Computed values

Within HSE, Ni5Al in P4/mmm, #123 (remark: doubtful: the cell isn't fully relaxed) is found to have a net moment of 0.5 μB/atom.

Fe4PdPtB4 in P4/m, #83 (collinear AFM, moments changing sign from one (001) plane to the next) was studied in HSE, where its net moment equals 0.0 μB/atom.

Within AM05, FePd2Au in P4/mmm, #123 (120° spiral spin structure) is found to have a net moment of 0.0 μB/atom.

Within LDA, Co2Ga2Se5 in P-3m1 is found to have a net moment of 0.1 μB/atom.

Within LDA, K2NiCl5 in I4mm (on the lattice of Rb2NiCl5) is found to have a net moment of 0.1 μB/atom.

ScIr2Co in P4/mmm, #123 was studied in GGA-PBEsol, where its net moment equals 0.2 μB/atom.

Within rVV10, MnIrCoAl in P4/nmm (+0.8% uniaxial strain along [001]) is found to have a net moment of 1.1 μB/atom.

TiCo5 in F-43m, #216 ((001) plane strained biaxially by +2.25%) was studied in GGA-PBEsol (remark: doubtful), where its net moment equals 1.1 μB/atom.

ScHf2Fe9 in R-3m, #166 ((0001) plane strained biaxially by +1.5%) was studied in r²SCAN, where its net moment equals 1.5 μB/atom.

Within rev-vdW-DF2, VAg3 in Pm-3m, #221 is found to have a net moment of 0.9 μB/atom.

Within TM, FePdNi in Amm2, #38 is found to have a net moment of 1.3 μB/atom.

Within SOGGA, MnFe14Si in Cmmm (+2.25% uniaxial strain along [100]) is found to have a net moment of 1.8 μB/atom.

VNbO4 in P2_1/m, #11 ([001]–[100] shear strain: +4.5%) was studied in GGA-PBEsol, where its net moment equals 0.3 μB/atom.

Within r²SCAN, Lu3Co2Zn in P4/mmm, #123 (constrained to the Y3Co2Zn lattice) is found to have a net moment of 0.2 μB/atom.

Within r²SCAN, Ni5B2 in Cmmm, #65 is found to have a net moment of 0.3 μB/atom.

Within GGA-PBEsol, Ni3CuIn2 in P3m1, #156 (constrained to the Au3CuIn2 lattice) (remark: doubtful: a control may not isolate what it is meant to, or may not be quite as described) is found to have a net moment of 0.0 μB/atom.

Within MS-B86bl, FeCo4Ga3 in R-3m, #166 is found to have a net moment of 0.7 μB/atom.

Within HISS, UFe4Si4 in I4/m, #87 ((001) plane strained biaxially by +1.2%) (remark: not the ground state) is found to have a net moment of 0.3 μB/atom.

Ti2W3O12 in Pbcn, #60 (constrained to the In2W3O12 lattice) was studied in r²SCAN+D3(BJ)-ATM, where its net moment equals 0.1 μB/atom.

UPt2 in Cmcm was studied in PBEsol+SOC (remark: doubtful), where its net moment equals 0.2 μB/atom.

LaVO3 in Imma, #74 (constrained to the LaCrO3 lattice) was studied in HSE, where its net moment equals 0.0 μB/atom.

Within LDA+SOC, VMn2Ge in P4/mmm, #123 ((100) plane strained biaxially by +2.4%) is found to have a net moment of 0.2 μB/atom.

Within GGA-PBEsol, Fe4Pt3Ni in Pmmm, #47 is found to have a net moment of 1.6 μB/atom.

Within GGA-PBEsol, Mn4Fe3Al in Immm, #71 (remark: doubtful) is found to have a net moment of 0.9 μB/atom.